Calculated properties

According to optB88-vdW on rev-vdW-DF2 geometries, an ordered monolayer of the phosphonic acid C11H25O3P (R-PO(OH)2 → RPO3H* + ½ H2, R = undecyl) on clean Cu(100) (coverage 3.94 molecules nm⁻², 1 per surface cell) (remark: not checked against measurements) has a grafting energy per molecule from the vapour onto the ungrafted surface (favourable when negative) of -2.96 eV.